DFT results

Task: estimate the HSE06 on r2SCAN geometries result for an O atom (bonded to 4 Zn; 3.26 Å from the defect) at an O vacancy with one H 3.0 Å away (charge -1; as H on metal; the missing O was bonded to 1 In and 3 Zn; the metals nearest to the vacant site are Zn at 1.4 Å, Zn at 1.5 Å, In at 2.1 Å, Zn at 2.5 Å and Zn at 3.2 Å) in amorphous oxide of In and Zn in the atomic ratio 1:3 (remark: such values missed their lab check; a learned potential made the glass; it may ionize in a larger cell; metals trap two of the electrons, and in HSE06 such forms are almost never as stable as charge +1).
Answer: C_Q(¹⁷O) -1.96 MHz

Task: estimate the r2SCAN result for an O atom (bonded to 3 In; 2.37 Å from the defect) at an O vacancy holding two H (charge +2; as one H on metal and a hydroxyl; the missing O was bonded to 3 In; nearest metals In at 1.9 Å, In at 2.2 Å, In at 2.7 Å, In at 3.1 Å and In at 3.3 Å) in amorphous oxide of In and Zn in the atomic ratio 5:1 (remark: such values missed their lab check; a learned potential made the glass).
Answer: C_Q(¹⁷O) 4.46 MHz and quadrupolar asymmetry 0.67

Q: What does HSE06 on r2SCAN geometries give for an O atom (bonded to 1 In and 2 Ga; 3.40 Å from the defect) at an O vacancy holding one H (charge +1; as H on metal; the missing O was bonded to 2 Ga and 1 Zn; nearest metals Zn at 1.6 Å, Ga at 1.7 Å, Ga at 3.1 Å, Ga at 3.1 Å and Ga at 3.3 Å) in amorphous In-Ga-Zn oxide (In:Ga:Zn = 1:4:1) (remark: such values missed their lab check; a learned potential made the glass)?
A: The C_Q(¹⁷O) is 3.84 MHz.

Task: estimate the HSE06 on r2SCAN geometries result for an O atom (bonded to 2 In and 1 Ga; 3.76 Å from the defect) at an O vacancy with one H 2.2 Å away (charge -1; as H on metal; the missing O was bonded to 2 Ga and 1 Zn; the metals nearest to the vacant site are Ga at 1.6 Å, Ga at 1.6 Å, Zn at 2.1 Å, Ga at 3.2 Å and Zn at 3.4 Å) in amorphous InGaZnO4 cooled from the melt at 3 K/ps (remark: such values missed their lab check; a learned potential made the glass; metals trap two of the electrons, and in HSE06 such forms are almost never as stable as charge +1).
Answer: C_Q(¹⁷O) 5.53 MHz

Q: What does r2SCAN give for an O atom (neighbours Ga at 1.83 Å (which has 4 O), Ga at 1.88 Å (4 O), Zn at 2.06 Å (4 O); 2.06 Å from the defect) at an O vacancy (charge +2; the missing O was bonded to 3 Ga; nearest metals Ga at 2.1 Å, Ga at 2.1 Å, Ga at 2.6 Å, Ga at 2.8 Å and Zn at 2.9 Å) in amorphous Ga-Zn oxide (Ga:Zn = 2:1) (remark: such values missed their lab check; a learned potential made the glass)?
A: The C_Q(¹⁷O) is 6.25 MHz and the quadrupolar asymmetry is 0.54.

Task: estimate the r2SCAN result for an O atom (bonded to 2 In and 2 Ga; 2.63 Å from the defect) at an O vacancy holding one H (charge +1; as H on metal; the missing O was bonded to 3 Ga; nearest metals Ga at 1.7 Å, Ga at 2.0 Å, Ga at 2.3 Å, Ga at 3.3 Å and In at 3.5 Å) in amorphous In-Ga oxide (In:Ga = 1:1) (remark: such values missed their lab check; a learned potential made the glass).
Answer: C_Q(¹⁷O) 2.88 MHz and quadrupolar asymmetry 0.02

Q: What does HSE06 on r2SCAN geometries give for an O atom (bonded to 2 In and 1 Ga; 3.55 Å from the defect) at an O vacancy (charge 0; the missing O was bonded to 2 In, 1 Ga and 1 Zn; nearest metals Ga at 1.5 Å, In at 2.1 Å, In at 2.6 Å, Zn at 2.9 Å and Zn at 3.0 Å) in amorphous 3:2:1 indium-gallium-zinc oxide (remark: such values missed their lab check; a learned potential made the glass)?
A: The C_Q(¹⁷O) is 4.61 MHz.

Q: What does LAK on r2SCAN geometries give for an O atom (bonded to 3 Ga; 3.77 Å from the defect) at an O vacancy holding one H (charge -1; as H on metal; the missing O was bonded to 2 In and 1 Ga; nearest metals In at 1.9 Å, In at 1.9 Å, Ga at 1.9 Å, In at 3.3 Å and Ga at 3.5 Å) in amorphous oxide of In and Ga in the atomic ratio 1:2 (remark: such values missed their lab check; a learned potential made the glass; metals trap two of the electrons, and in HSE06 such forms are almost never as stable as charge +1)?
A: The C_Q(¹⁷O) is 5.49 MHz.

Q: What does LAK on r2SCAN geometries give for an O atom (bonded to 2 In, 1 Ga and 1 Zn; to 3 In and 1 Ga without the defect; 2.40 Å from the defect) at an O vacancy holding two H (charge +2; as one H on metal and a hydroxyl; the missing O was bonded to 2 Ga and 1 Zn; nearest metals Ga at 1.8 Å, Zn at 1.9 Å, Ga at 2.8 Å, Ga at 3.2 Å and In at 3.5 Å) in amorphous 10:1:1 indium-gallium-zinc oxide (remark: such values missed their lab check; a learned potential made the glass; the sign means little, as η is near 1)?
A: The C_Q(¹⁷O) is -1.78 MHz.

Q: What does r2SCAN give for an O atom (bonded to 3 Ga; 2.57 Å from the defect) at two interstitial H from a split H2 (charge 0; as one H on metal and a hydroxyl; the metals nearest to either H are Ga at 1.6 Å, Ga at 2.4 Å, Ga at 2.5 Å, Zn at 2.8 Å and Ga at 3.0 Å) in amorphous Ga-Zn oxide (Ga:Zn = 5:1) (remark: such values missed their lab check; a learned potential made the glass)?
A: The C_Q(¹⁷O) is 4.26 MHz and the quadrupolar asymmetry is 0.78.

Task: estimate the r2SCAN result for an O atom (bonded to 1 In, 2 Ga and 1 Zn; 3.60 Å from the defect) at an O vacancy (charge 0; the missing O was bonded to 1 In and 2 Zn; nearest metals Zn at 1.6 Å, In at 1.6 Å, Zn at 1.9 Å, Ga at 3.4 Å and Ga at 3.6 Å) in amorphous In-Ga-Zn oxide (In:Ga:Zn = 1:2:1) (remark: such values missed their lab check; a learned potential made the glass; the sign means little, as η is near 1).
Answer: C_Q(¹⁷O) -2.56 MHz and quadrupolar asymmetry 0.91

Q: What does HSE06 on r2SCAN geometries give for an O atom (bonded to 3 In and 1 Zn at 2.05 to 2.18 Å) in amorphous oxide of In and Zn in the atomic ratio 1:2 (quenched, defect-free, sample ID 5) (remark: such values missed their lab check; a learned potential made the glass)?
A: The C_Q(¹⁷O) is 2.91 MHz.

Task: estimate the HSE06 on r2SCAN geometries result for an O atom (bonded to 2 In and 2 Zn; 3.33 Å from the defect) at an O vacancy (charge 0; the missing O was bonded to 4 Zn; nearest metals Zn at 1.6 Å, Zn at 1.6 Å, Zn at 1.7 Å, Zn at 2.1 Å and Ga at 3.5 Å) in amorphous 5:1:6 indium-gallium-zinc oxide (remark: such values missed their lab check; a learned potential made the glass).
Answer: C_Q(¹⁷O) -2.18 MHz

Task: estimate the LAK on r2SCAN geometries result for an O atom (neighbours Zn at 1.93 Å (which has 4 O), In at 2.09 Å (6 O), In at 2.13 Å (5 O); 2.51 Å from the defect) at an O vacancy with one H 2.6 Å away (charge -1; as H on metal; the missing O was bonded to 2 In and 2 Zn; the metals nearest to the vacant site are Zn at 1.6 Å, In at 1.9 Å, In at 2.1 Å, Zn at 2.5 Å and Zn at 3.5 Å) in amorphous 2:1:1 indium-gallium-zinc oxide (remark: such values missed their lab check; a learned potential made the glass; metals trap two of the electrons, and in HSE06 such forms are almost never as stable as charge +1).
Answer: C_Q(¹⁷O) 4.03 MHz and quadrupolar asymmetry 0.28

Q: What does r2SCAN give for an O atom (bonded to 3 Ga; 2.71 Å from the defect) at interstitial H (charge -1; as a hydroxyl; nearest metals Ga at 2.5 Å, Ga at 2.6 Å, Ga at 2.9 Å, Ga at 3.2 Å and Ga at 3.2 Å) in amorphous Ga2O3 (remark: such values missed their lab check; a learned potential made the glass; it may ionize in a larger cell; metals trap two of the electrons)?
A: The C_Q(¹⁷O) is 5.57 MHz and the quadrupolar asymmetry is 0.66.

Q: What does r2SCAN give for an O atom (bonded to 2 Ga and 1 Zn; 1.82 Å from the defect) at interstitial H (charge +1; as a hydroxyl; nearest metals Ga at 2.4 Å, Zn at 2.6 Å, Ga at 2.7 Å, Ga at 2.9 Å and Zn at 3.0 Å) in amorphous In-Ga-Zn oxide (In:Ga:Zn = 1:3:2) (remark: such values missed their lab check; a learned potential made the glass)?
A: The C_Q(¹⁷O) is 4.26 MHz and the quadrupolar asymmetry is 0.78.

Task: estimate the LAK on r2SCAN geometries result for an O atom (bonded to 1 Ga and 2 Zn; 3.04 Å from the defect) at an O vacancy holding one H (charge -1; as H on metal; the missing O was bonded to 4 Zn; nearest metals Zn at 1.9 Å, Zn at 2.0 Å, Zn at 2.1 Å, Zn at 2.2 Å and Zn at 3.4 Å) in amorphous oxide of Ga and Zn in the atomic ratio 1:5 (remark: such values missed their lab check; a learned potential made the glass; it may ionize in a larger cell; metals trap two of the electrons, and in HSE06 such forms are almost never as stable as charge +1).
Answer: C_Q(¹⁷O) 5.07 MHz

Q: What does LAK on r2SCAN geometries give for an O atom (bonded to 1 In, 1 Ga and 2 Zn; 3.38 Å from the defect) at an O vacancy (charge +2; the missing O was bonded to 1 Ga and 3 Zn; nearest metals Zn at 2.2 Å, Ga at 2.2 Å, Zn at 2.2 Å, Zn at 2.6 Å and Ga at 3.2 Å) in amorphous 2:1:3 indium-gallium-zinc oxide (remark: such values missed their lab check; a learned potential made the glass; includes a lasting rearrangement of the glass; the sign means little, as η is near 1)?
A: The C_Q(¹⁷O) is -2.65 MHz.

Task: estimate the r2SCAN result for an O atom (bonded to 3 Ga at 1.86 to 1.93 Å) in amorphous 2:3:1 indium-gallium-zinc oxide (quenched, defect-free, sample ID 7) (remark: such values missed their lab check; a learned potential made the glass).
Answer: C_Q(¹⁷O) 4.89 MHz and quadrupolar asymmetry 0.15

Task: estimate the LAK on r2SCAN geometries result for an O atom (bonded to 3 In and 1 Zn; 2.80 Å from the defect) at an O vacancy holding one H (charge -1; as H on metal; the missing O was bonded to 4 In; nearest metals In at 2.1 Å, In at 2.1 Å, In at 2.5 Å, In at 2.6 Å and In at 2.8 Å) in amorphous In-Ga-Zn oxide (In:Ga:Zn = 3:1:1) (remark: such values missed their lab check; a learned potential made the glass; it may ionize in a larger cell; metals trap two of the electrons, and in HSE06 such forms are almost never as stable as charge +1).
Answer: C_Q(¹⁷O) -1.61 MHz

Task: estimate the HSE06 on r2SCAN geometries result for an O atom (bonded to 2 In and 2 Zn; 3.86 Å from the defect) at interstitial H (charge -1; as a hydroxyl; nearest metals In at 2.5 Å, Zn at 2.5 Å, In at 2.6 Å, In at 2.7 Å and In at 3.0 Å) in amorphous In-Zn oxide (In:Zn = 2:1) (remark: such values missed their lab check; a learned potential made the glass; it may ionize in a larger cell; metals trap two of the electrons, and in HSE06 such forms are almost never as stable as charge +1).
Answer: C_Q(¹⁷O) -3.20 MHz

Task: estimate the r2SCAN result for an O atom (bonded to 3 In and 1 Ga; 3.06 Å from the defect) at an O vacancy holding one H (charge -1; as H on metal; the missing O was bonded to 1 In and 2 Zn; nearest metals Zn at 1.8 Å, Zn at 2.0 Å, In at 2.1 Å, In at 3.3 Å and Ga at 3.4 Å) in amorphous 3:1:2 indium-gallium-zinc oxide (remark: such values missed their lab check; a learned potential made the glass; it may ionize in a larger cell; metals trap two of the electrons, and in HSE06 such forms are almost never as stable as charge +1).
Answer: C_Q(¹⁷O) 2.95 MHz and quadrupolar asymmetry 0.50

Task: estimate the LAK on r2SCAN geometries result for an O atom (bonded to 1 Ga and 3 Zn; 2.70 Å from the defect) at interstitial H (charge -1; as H on metal; nearest metals Zn at 1.6 Å, Zn at 2.0 Å, Zn at 2.7 Å, Zn at 2.9 Å and Zn at 3.0 Å) in amorphous oxide of Ga and Zn in the atomic ratio 1:2 (remark: such values missed their lab check; a learned potential made the glass; usually not the lowest form at this charge; includes a lasting rearrangement of the glass).
Answer: C_Q(¹⁷O) -2.98 MHz

Task: estimate the LAK on r2SCAN geometries result for an O atom (bonded to 4 Zn; 2.57 Å from the defect) at an O vacancy holding one H (charge -1; as H on metal; the missing O was bonded to 1 Ga and 2 Zn; nearest metals Zn at 1.4 Å, Ga at 1.8 Å, Zn at 2.0 Å, Zn at 3.4 Å and In at 3.6 Å) in amorphous 1:1:4 indium-gallium-zinc oxide (remark: such values missed their lab check; a learned potential made the glass; it may ionize in a larger cell; metals trap two of the electrons, and in HSE06 such forms are almost never as stable as charge +1).
Answer: C_Q(¹⁷O) -1.20 MHz

Q: What does LAK on r2SCAN geometries give for an O atom (bonded to 2 Ga and 1 Zn; 2.50 Å from the defect) at interstitial H (charge +1; as a hydroxyl; nearest metals Ga at 2.5 Å, Ga at 2.5 Å, Zn at 2.6 Å, In at 2.7 Å and In at 2.7 Å) in amorphous 2:1:2 indium-gallium-zinc oxide (remark: such values missed their lab check; a learned potential made the glass; includes a lasting rearrangement of the glass)?
A: The C_Q(¹⁷O) is 4.80 MHz.

Task: estimate the HSE06 on r2SCAN geometries result for an O atom (bonded to 3 In and 1 Ga; 3.84 Å from the defect) at an O vacancy (charge +2; the missing O was bonded to 3 In; nearest metals In at 2.2 Å, In at 2.3 Å, In at 2.5 Å, In at 3.4 Å and In at 3.4 Å) in amorphous oxide of In and Ga in the atomic ratio 2:1 (remark: such values missed their lab check; a learned potential made the glass).
Answer: C_Q(¹⁷O) -2.69 MHz

Task: estimate the HSE06 on r2SCAN geometries result for an O atom (bonded to 3 In at 2.00 to 2.11 Å) in In2O3 with an amorphous structure (quenched, defect-free, sample ID 7) (remark: such values missed their lab check; a learned potential made the glass).
Answer: C_Q(¹⁷O) 5.49 MHz

Task: estimate the HSE06 on r2SCAN geometries result for an O atom (bonded to 2 Ga and 1 Zn; 2.84 Å from the defect) at an O vacancy (charge 0; the missing O was bonded to 2 Ga and 1 Zn; nearest metals Ga at 1.5 Å, Ga at 1.6 Å, Zn at 2.3 Å, Zn at 3.3 Å and Ga at 3.6 Å) in amorphous oxide of Ga and Zn in the atomic ratio 1:1 (remark: such values missed their lab check; a learned potential made the glass).
Answer: C_Q(¹⁷O) 4.17 MHz

Task: estimate the LAK on r2SCAN geometries result for an O atom (bonded to 3 Ga; 3.73 Å from the defect) at an O vacancy holding two H (charge 0; as two H on metals; the missing O was bonded to 3 Ga; nearest metals Ga at 2.0 Å, Ga at 2.1 Å, Ga at 2.5 Å, Ga at 3.4 Å and In at 3.5 Å) in amorphous oxide of In and Ga in the atomic ratio 1:5 (remark: such values missed their lab check; a learned potential made the glass).
Answer: C_Q(¹⁷O) 5.48 MHz

Task: estimate the HSE06 on r2SCAN geometries result for an O atom (bonded to 2 In and 2 Zn; 2.84 Å from the defect) at interstitial H (charge -1; as H on metal; nearest metals Zn at 1.7 Å, Zn at 1.7 Å, Zn at 2.6 Å, In at 2.6 Å and In at 3.3 Å) in amorphous oxide of In and Zn in the atomic ratio 1:5 (remark: such values missed their lab check; a learned potential made the glass; usually not the lowest form at this charge).
Answer: C_Q(¹⁷O) -2.59 MHz

Task: estimate the LAK on r2SCAN geometries result for an O atom (bonded to 3 In and 1 Zn; 2.02 Å from the defect) at an O vacancy holding two H (charge +2; as one H on metal and a hydroxyl; the missing O was bonded to 3 In; nearest metals In at 2.1 Å, In at 2.1 Å, In at 2.2 Å, In at 3.0 Å and In at 3.5 Å) in amorphous In-Ga-Zn oxide (In:Ga:Zn = 4:1:1) (remark: such values missed their lab check; a learned potential made the glass; the structure isn't a minimum in HSE06; the sign means little, as η is near 1).
Answer: C_Q(¹⁷O) 1.82 MHz